Computed values

DFT (r2SCAN) run on Rh2In2Sn (space group P-3m1), ε_biax = +3% in the (0001) plane finished: (0001) out-of-plane strain = -1.892 %